Compound; Symmetry; Case; Method; Remark; Result
Ca4LaIr2ICl; I4/mcm; -; r²SCAN; -; magnetic moment 0.00 μB per atom
RbHf2N3; P-3m1; -; r²SCAN; -; E_form -1.57 eV/atom
CuBe2AlS4; Pc; -; r²SCAN; -; magnetic moment 0.00 μB per atom
Ba2Sr2Ta3NbO14; Cm; -; r²SCAN; -; "shear modulus G 72 GPa; modulus of elasticity 183 GPa"
NiAs-type MgSe; P63/mmc; ion: Mg, by: vacancy, directions: 1; a learned potential (on structures that it relaxed and DFT didn't); -; E_m(V_Mg) along the lowest-barrier path (MLIP) 0.32 eV
Rb2GdThO3N; Pm; -; r²SCAN+rVV10; -; "maximum on-site magnetic moment 6.86 μB; magnetisation μ_0M 0.00 T; min(E_non-FM) − E_FM -2 meV per magnetic atom"
Na2TiTeO6; R3; -; HSE06; -; theoretical band-gap energy 4.43 eV
Ba6RuSn2(2 1 0); Fm-3m; -; r²SCAN+rVV10; perhaps lowered by a distortion; surface energy σ 0.48 J m⁻²
Sr2Pd2Au15(10-10); R-3m; -; r²SCAN; -; surface energy σ 0.98 J m⁻²
TlGe24Si11O71F; P1; -; r²SCAN; -; E_form -2.08 eV/atom
Cu3Nb7O19; P63/m; -; r²SCAN; -; E_form -2.49 eV/atom
Ru4Ir6Sb11Te9; P1; -; r²SCAN+rVV10; -; "calculated density 9.93 g/cc; decomposition energy (negative if stable) 21 meV atom⁻¹; cohesive energy per atom 4.61 eV/atom; Fermi-level density of states 0.09 per eV per atom"